Simulation summary

Calculations on an O atom (bonded to 1 In and 2 Zn at 1.90 to 2.05 Å) in amorphous-phase InGaZnO4 (melt-quench model no. 3, without defects) with LAK on r²SCAN geometries (remark: such values missed their lab check; a learned potential made the glass) yield a nuclear quadrupole coupling constant C_Q of ¹⁷O of 4.77 MHz.